First-principles data

Sr₃Cu₂O₄Br₂ (I4/mmm, no. 139); HSE06; calculated band gap: 2.4 eV
MnTcO₄Cl (C2/m, no. 12); HSE06; calculated band gap: 2.4 eV
Sr₃Ga₁₀TiO₂₀ (C2/m, no. 12); HSE06; calculated band gap: 4.6 eV
wurtzite cadmium oxide; HSE06; calculated band gap: 1.1 eV [measured: CdO (Fm-3m): optical gap 2.1 eV (mostly optical data, may exceed electronic gap)]
YNiGa₆ (P4/mmm, no. 123); r2SCAN; calculated band gap: 0.0 eV
Y₃Fe₂Ga₉ (Immm, no. 71); r2SCAN; calculated band gap: 0.0 eV
KNaRu₂O₈ (C2/m, no. 12); HSE06; calculated band gap: 1.1 eV
K2PuSnBr8 (P2/m); r²SCAN+U; calculated band gap: 0.1 eV